AgNi2Te3 (P-3m1, #164), S incorporated on the Te sublattice (STe), 1/18 substitution
functional: r²SCAN+rVV10
mean density of states in a window of roughly ±0.4 eV centred on EF: 0.307 states/eV per atom